Computed values

According to optB88-vdW, a H_i^{×} center in SiGe (Pm, No. 6) (32-atom host supercell) has a calculated electronic gap between occupied and empty levels of 0.000 eV.